Task: estimate the r2SCAN result for PrRhSn (space group P-62m).
Answer: reflectance trough wavelength 440 nm and reflectance at the local minimum of the reflection spectrum 45 %

Task: estimate the r2SCAN result for MnFe (space group Pmma).
Answer: reflectance trough wavelength 690 nm and reflectance at the local minimum of the reflection spectrum 51 %

Task: estimate the r2SCAN result for ZrAuZn11 (space group C2/m).
Answer: reflectance trough wavelength 520 nm and reflectance at the local minimum of the reflection spectrum 54 %

Q: What does r2SCAN give for MgVRh (space group P4/nmm)?
A: The reflectance trough wavelength is 480 nm and the reflectance at the local minimum of the reflection spectrum is 55 %.

Task: estimate the r2SCAN result for IrGa3 (space group Imm2).
Answer: reflectance trough wavelength 400 nm and reflectance at the local minimum of the reflection spectrum 51 %

Q: What does r2SCAN give for V2Fe3Ge (space group P63/mmc)?
A: The reflectance trough wavelength is 440 nm and the reflectance at the local minimum of the reflection spectrum is 52 %.

Q: What does r2SCAN give for Au2Ga3 (space group P-3m1)?
A: The reflectance trough wavelength is 490 nm and the reflectance at the local minimum of the reflection spectrum is 75 %.

Task: estimate the r2SCAN result for ScMg4Ga5 (space group P4/mmm).
Answer: reflectance trough wavelength 460 nm and reflectance at the local minimum of the reflection spectrum 64 %

Q: What does r2SCAN give for Mg2NiPdAs2 (space group Ibam)?
A: The reflectance trough wavelength is 660 nm and the reflectance at the local minimum of the reflection spectrum is 19 %.

Task: estimate the r²SCAN+rVV10 result for La2Sb2TeS (space group P4mm).
Answer: reflectance trough wavelength 580 nm and reflectance at the local minimum of the reflection spectrum 27 %

Task: estimate the r2SCAN result for V4Cr3Ni (space group Pmmm).
Answer: reflectance trough wavelength 660 nm and reflectance at the local minimum of the reflection spectrum 51 %

Task: estimate the r2SCAN result for Ca2Zn2GeSi (space group P-6m2).
Answer: reflectance trough wavelength 730 nm and reflectance at the local minimum of the reflection spectrum 49 %